{"formula": "bare Ru(0001)", "case": "reaction Al(iBu)3 → Al(iBu)2* + iBu* (Al(iBu)3 = triisobutylaluminium) at a full inhibitor layer of butanethiol (bound by BuSH → C4H9S* + ½ H2; 5.7 per nm²), less one molecule per cell,, 1.57 nm² cell, gas at 10 Pa", "xc": "transition-state theory on optB88-vdW//r2SCAN+rVV10", "remark": "not checked against measurements; from a constrained structure, not a true saddle; with estimated vibrations", "log10 of the rate constant of the reaction from the adsorbed state in s⁻¹ (250 °C)": -28.8}
{"formula": "amorphous HfO2 surface with an OH density of 6.7 nm⁻²", "case": "reaction Hf(NMe2)4 → HfC8H24N4(H)* (in which the surface's O-H bond parts, with what it took from the surface in brackets; Hf(NMe2)4 = tetrakis(dimethylamido)hafnium) at a full inhibitor layer of butyl(dimethylamino)dimethylsilane (bound by SiMe2(nBu)(NMe2) + H* → SiC6H15* + C2H7N; 2.5 per nm²), less one molecule per cell,, 1.19 nm² cell, gas at 10 Pa", "xc": "transition-state theory on HSE06-D3(BJ)//r2SCAN+rVV10", "remark": "not checked against measurements; one patch of a glass that a learned potential made; with estimated vibrations", "log10 of the rate constant of the reaction from the adsorbed state in s⁻¹ (250 °C)": 11.9}